Simulation summary

orthorhombic Cd3Hg2SeTe4 (#44); Stillinger-Weber (force field); lowest optical phonon frequency at Γ (imaginary shown as negative): 35.01 cm^-1
hexagonal YCoGa (#189), (10-10)-oriented surface, 17.9 Å thick film; DFT (PBEsol); calculated energy gap: 0.00 eV